Simulation summary

the aqueous cleavage of the Si-N bond of Si(OH)3-NHSiH3 (a cluster model of silicon nitride) by water, 4 further explicit waters, in pure water, associative path | LC-ωPBE-D3(BJ)/SMD//B3LYP-D4 (remark: this method missed its lab check; ωB97M-V's Si-N barriers are far below those from measured etch rates) | ΔG‡(25 °C, largest rise from reactants or any earlier minimum): 84.2 kJ mol⁻¹ | lg(k/s⁻¹) per bond from Eyring theory in pure H2O at 25 °C: -2.0
oxidation by aqueous H2O2 plus HCl of the Si-Si back bond of SiH-Si at a corner of an H-capped Si10 cluster ((111) model), +3 explicit H2O, [preassociated etchant] = 1 M, one-step oxidation | ωB97M-V/SMD//B3LYP-D4 (remark: this method missed its lab check) | ΔG‡(25 °C, largest rise from reactants or any earlier minimum): 131.4 kJ mol⁻¹ | decadic logarithm of the Eyring–Polanyi rate per bond in s⁻¹ at 25 °C with the pre-formed etchant complex at 1 mol dm⁻³: -10.2
wet-etch step in which aqueous OH⁻ and N(CH3)4⁺ together break the Ge-Si bond of the SiGe model Ge(OH)3-SiH3, 1 M pre-complexed etchant, +3 explicit H2O, associative route | ωB97M-V/SMD//B3LYP-D4 (remark: this method missed its lab check; ωB97M-V's barriers for Ge and SiGe are far above those from measured etch rates) | ΔG‡(25 °C, largest rise from reactants or any earlier minimum): 80.9 kJ mol⁻¹ | decadic logarithm of the Eyring–Polanyi rate per bond in s⁻¹ at 25 °C with the pre-formed etchant complex at 1 mol dm⁻³: -1.4
Si-O scission by OH⁻(aq) in SiF3-OHf(OH)3 (Hf silicate cluster), 3 added explicit waters, c(etchant) = 1 mol/L, along the associative path | LC-ωPBE-D3(BJ)/SMD//B3LYP-D4 (remark: this method missed its lab check; the metal has fewer neighbors than in many solids, so may react far more easily than its film; the metal may hold too few waters; forms with a further bridge, which can be much lower, were left out) | ΔG‡(25 °C, largest rise from reactants or any earlier minimum): 45.1 kJ mol⁻¹ | base-10 logarithm of the per-bond Eyring rate in s⁻¹ at 25 °C and an etchant concentration of 1 mol L⁻¹: 4.9
aqueous cleavage of the Si-O bond of Si(CH3)2-O in the ring Si(CH3)2O(SiH2O) (a cluster model of a low-k organosilicate) by water, 3 additional explicit water molecules, pure water, associative mechanism | PBE0-D3(BJ)/SMD//B3LYP-D4 (remark: this method missed its lab check) | ΔG‡(25 °C, largest rise from reactants or any earlier minimum): 53.3 kJ mol⁻¹ | lg(k/s⁻¹) per bond from Eyring theory in pure H2O at 25 °C: 3.5
aqueous reaction Si(CH3)2(OH)-OH + H2O (Si–O cleavage, low-k organosilicate cluster model), in pure water, 3 extra waters treated explicitly, direct reaction without adduct formation, not the most favorable pathway found | ωB97M-V/C-PCM//B3LYP-D4 (remark: this method missed its lab check) | ΔG‡(25 °C, largest rise from reactants or any earlier minimum): 140.9 kJ mol⁻¹
HF-mediated Si–Ge bond scission in the SiGe model cluster Si(GeH3)(OH)2-GeH3 in water, explicit solvation by 2 further H2O, 1 mol dm⁻³ etchant, associative mechanism as an alternative to the lowest route found | ωB97M-V/C-PCM//B3LYP-D4 (remark: this method missed its lab check; ωB97M-V's barriers for Ge and SiGe are far above those from measured etch rates) | ΔG‡(25 °C, largest rise from reactants or any earlier minimum): 77.9 kJ mol⁻¹
hydrolysis of the B-O bond in B(OH)2-OSi(OH)3 (a borosilicate glass cluster model) by water in aqueous solution, no further explicit waters, etchant at 1 mol/L, direct path with no adduct | LC-ωPBE-D3(BJ)/SMD//B3LYP-D4 (remark: this method missed its lab check) | ΔG‡(25 °C, largest rise from reactants or any earlier minimum): 144.2 kJ mol⁻¹ | lg(k/s⁻¹) per bond from Eyring theory in pure H2O at 25 °C: -12.5
aqueous cleavage of the Si-O bond of SiF3-OAl(OH)3⁻ (a cluster model of a silicate of Al) by HF with H3O⁺, 1 M pre-complexed etchant, +3 explicit H2O, associative route | ωB97M-V/C-PCM//B3LYP-D4 (remark: this method missed its lab check; the metal has fewer neighbors than in many solids, so may react far more easily than its film; the metal may hold too few waters; forms with a further bridge, which can be much lower, were left out) | ΔG‡(25 °C, largest rise from reactants or any earlier minimum): 39.6 kJ mol⁻¹ | decadic logarithm of the Eyring–Polanyi rate per bond in s⁻¹ at 25 °C with the pre-formed etchant complex at 1 mol dm⁻³: 5.8
reaction in which H2O2 in water oxidizes the germanium–silicon bond of the SiGe model cluster GeH2(SiH3)-SiH3, 4 extra explicit H2O, [etchant] = 1 M, one-step oxidation, not the lowest path found | r²SCAN-D4/SMD//B3LYP-D4 (remark: this method missed its lab check; ωB97M-V's barriers for Ge and SiGe are far above those from measured etch rates) | ΔG‡(25 °C, largest rise from reactants or any earlier minimum): 86.1 kJ mol⁻¹
acid hydrolysis of the Si-O bond of Si(C6H5)(OH)2-OSiH3 by H3O⁺ in water (cluster model of a low-k film or silane monolayer), 3 added explicit waters, c(etchant) = 1 mol/L, along the associative path | PBE0-D3(BJ)/SMD//B3LYP-D4 (remark: this method missed its lab check; probably too high, as the hydronium must stay beside the bond) | ΔG‡(25 °C, largest rise from reactants or any earlier minimum): 80.4 kJ mol⁻¹ | base-10 logarithm of the per-bond Eyring rate in s⁻¹ at 25 °C and an etchant concentration of 1 mol L⁻¹: -1.3
aqueous oxidation of the Si-Ge bond in SiH2(GeH3)-GeH3, a cluster model of SiGe, by peracetic acid with HF, stepwise oxidation, alternative to the lowest path found, 3 added explicit waters, 1 M preassembled etchant | ωB97M-V/C-PCM//B3LYP-D4 (remark: this method missed its lab check; rough, as a constrained structure stands in for a saddle; ωB97M-V's barriers for Ge and SiGe are far above those from measured etch rates) | ΔG‡(25 °C, largest rise from reactants or any earlier minimum): 126.1 kJ mol⁻¹
HF-mediated Mo–O bond scission in the MoO3 model cluster MoO2(OH)-OMoO2OH in water, plus 6 explicit H2O, etchant conc. 1 M, route beginning with attachment of the incoming group to the metal | PBE0-D3(BJ)/SMD//B3LYP-D4 (remark: this method missed its lab check; the metal has fewer neighbors than in many solids, so may react far more easily than its film; the metal may hold too few waters; ωB97M-V's barriers on metals are below measured ones; forms with a further bridge, which can be much lower, were left out) | ΔG‡(25 °C, largest rise from reactants or any earlier minimum): 35.5 kJ mol⁻¹ | base-10 logarithm of the per-bond Eyring rate in s⁻¹ at 25 °C and an etchant concentration of 1 mol L⁻¹: 6.6
cleavage of the Si-N bond in SiF3-NHSiH3 (a Si3N4 model cluster) by aqueous F⁻, 4 added explicit waters, c(etchant) = 1 mol/L, along the associative path | DLPNO-CCSD(T)/CBS//B3LYP-D4 plus ωB97M-V/SMD solvation (remark: this method missed its lab check; ωB97M-V's Si-N barriers are far below those from measured etch rates) | ΔG‡(25 °C, largest rise from reactants or any earlier minimum): 52.5 kJ mol⁻¹ | base-10 logarithm of the per-bond Eyring rate in s⁻¹ at 25 °C and an etchant concentration of 1 mol L⁻¹: 3.6
HCl-mediated Al–As bond scission in the AlAs model cluster Al(OH)2(H2O)-AsH2 in water, 1 M pre-complexed etchant, +3 explicit H2O, direct reaction, no adduct formed | ωB97M-V/SMD//B3LYP-D4 (remark: this method missed its lab check; the metal has fewer neighbors than in many solids, so may react far more easily than its film; the metal may hold too few waters; ωB97M-V's barriers on metals are below measured ones) | Gibbs energy of activation at 25 °C taken as the largest increase from the reactants or any preceding minimum on or off the reaction path: 50.7 kJ mol⁻¹ | decadic logarithm of the Eyring–Polanyi rate per bond in s⁻¹ at 25 °C with the pre-formed etchant complex at 1 mol dm⁻³: 3.9
Si–C bond breaking by OH⁻ ions in aqueous solution for SiF3–CH2NH2, a cluster model of an unexposed or plasma-treated low-k dielectric film, explicit solvation by 3 further H2O, 1 mol dm⁻³ etchant, associative mechanism as an alternative to the lowest route found | ωB97M-V/SMD//B3LYP-D4 (remark: this method missed its lab check) | ΔG‡(25 °C, largest rise from reactants or any earlier minimum): 130.0 kJ mol⁻¹
Si-O hydrolysis step in acidic wet etching of SiO2 (modeled by the Si(OSiH3)F2-OSiH3 cluster) with aqueous H3O⁺, etchant at 1 mol/L, no additional explicit waters, associative path | LC-ωPBE-D3(BJ)/SMD//B3LYP-D4 (remark: this method missed its lab check; with so few waters the barrier may be far off) | ΔG‡(25 °C, largest rise from reactants or any earlier minimum): 105.5 kJ mol⁻¹ | base-10 logarithm of the per-bond Eyring rate in s⁻¹ at 25 °C and an etchant concentration of 1 mol L⁻¹: -5.7
HF attack in aqueous solution that breaks the Si–Si bond of the silicon model compound SiH3-SiH3, no further explicit waters, etchant at 1 mol/L, direct path with no adduct | DLPNO-CCSD(T)/CBS//B3LYP-D4 plus ωB97M-V/SMD solvation (remark: this method missed its lab check) | ΔG‡(25 °C, largest rise from reactants or any earlier minimum): 200.9 kJ mol⁻¹ | base-10 logarithm of the per-bond Eyring rate in s⁻¹ at 25 °C and an etchant concentration of 1 mol L⁻¹: -22.4
Si–Si bond-breaking reaction of HF2⁻ with SiH3-SiH3, a cluster model for silicon, in water, 1 extra explicit H2O, 1 M etchant, associative mechanism | ωB97M-V/SMD//B3LYP-D4 (remark: this method missed its lab check; with so few waters the barrier may be far off) | ΔG‡(25 °C, largest rise from reactants or any earlier minimum): 95.1 kJ mol⁻¹ | base-10 logarithm of the per-bond Eyring rate in s⁻¹ at 25 °C and an etchant concentration of 1 mol L⁻¹: -3.9 | log10 k_Eyring (second order, per bond, k in L mol⁻¹ s⁻¹, dilute limit, 25 °C): -3.9
O-O-bond-conserving cleavage of the Si-N bond of Si(NHSiH3)2(OH)-NHSiH3 by H2O2 in water (cluster model of silicon nitride), 3 added explicit waters, c(etchant) = 1 mol/L, along the associative path | ωB97M-V/SMD//B3LYP-D4 (remark: this method missed its lab check; ωB97M-V's Si-N barriers are far below those from measured etch rates) | ΔG‡(25 °C, largest rise from reactants or any earlier minimum): 95.2 kJ mol⁻¹ | base-10 logarithm of the per-bond Eyring rate in s⁻¹ at 25 °C and an etchant concentration of 1 mol L⁻¹: -3.9 | log10 k_Eyring (second order, per bond, k in L mol⁻¹ s⁻¹, dilute limit, 25 °C): -3.9
HCl-mediated Ga–As bond scission in the GaAs model cluster Ga(OH)2(H2O)-AsH2 in water, via initial addition of the incoming ligand to the metal, 1 M etchant as a preformed complex, 3 added explicit waters | ωB97M-V/C-PCM//B3LYP-D4 (remark: this method missed its lab check; the metal has fewer neighbors than in many solids, so may react far more easily than its film; the metal may hold too few waters; ωB97M-V's barriers on metals are below measured ones) | ΔG‡(25 °C, largest rise from reactants or any earlier minimum): 93.3 kJ mol⁻¹ | decadic logarithm of the Eyring–Polanyi rate per bond in s⁻¹ at 25 °C with the pre-formed etchant complex at 1 mol dm⁻³: -3.6
the aqueous oxidation of the Si-Si bond of SiF3-Si(SiH3)(GeH3)2 (a cluster model of SiGe) by HO2⁻, 3 further explicit waters, etchant at 1 mol/L, multistep oxidation | LC-ωPBE-D3(BJ)/SMD//B3LYP-D4 (remark: this method missed its lab check) | ΔG‡(25 °C, largest rise from reactants or any earlier minimum): 58.5 kJ mol⁻¹ | base-10 logarithm of the per-bond Eyring rate in s⁻¹ at 25 °C and an etchant concentration of 1 mol L⁻¹: 2.5
Si-O bond-breaking step in the wet etch of SiF3-OTi(OH)3 (cluster model of Ti silicate) by aqueous F⁻, explicit solvation by 3 further H2O, 1 mol dm⁻³ etchant, associative mechanism as an alternative to the lowest route found | ωB97M-V/C-PCM//B3LYP-D4 (remark: this method missed its lab check; the metal has fewer neighbors than in many solids, so may react far more easily than its film; the metal may hold too few waters; forms with a further bridge, which can be much lower, were left out) | ΔG‡(25 °C, largest rise from reactants or any earlier minimum): 65.0 kJ mol⁻¹
Si-Si bond oxidation by H2O2 in water (silicon cluster model SiH(SiH3)2-SiH3), reactants plus 2 explicit H2O, etchant conc. 1 M, multistep oxidative route | ωB97M-V/C-PCM//B3LYP-D4 (remark: this method missed its lab check) | ΔG‡(25 °C, largest rise from reactants or any earlier minimum): 139.6 kJ mol⁻¹ | base-10 logarithm of the per-bond Eyring rate in s⁻¹ at 25 °C and an etchant concentration of 1 mol L⁻¹: -11.7